Computed values

When Sc6TeO12 in R-3 (element: O) is calculated with GIPAW in r²SCAN-L, on the structure from r²SCAN, the mean shift of ¹⁷O is 358 ppm and the largest span of ¹⁷O's shielding is 154 ppm.